formula; space group; method; mass per unit volume [g cm⁻³]; E_hull (compound itself excluded from the hull) [meV per atom]; cohesive energy Ec [eV/atom]
CsAg; F-43m; PBE; 2.51; 181; 1.44